At the PET-OMat-S (machine-learned potential) level, trigonal Hg3Se2Te (P3m1) shows a B0 of 37 GPa. According to SevenNet-0 (machine-learned potential), tetragonal PbSnZr2O6 (P4/mmm) has a B0 of 161 GPa.